When a surface Mo atom (bonded to O and 10 Mo, and to N of the adsorbate; 1.0 Å below the adsorbate-free surface's top heavy atom) beside intact adsorbed NH3 on (110) surface of molybdenum with a 2×1 superstructure of oxygen in threefold hollows at half-monolayer coverage (surface concentration Γ = 0.89 nm⁻²) is calculated with r2SCAN+rVV10, the bond length Mo-O is 2.12 Å, the shortest bond length Mo-Mo is 2.59 Å, the longest bond length Mo-Mo is 3.26 Å and the bond length Mo-N (to the adsorbate) is 2.30 Å.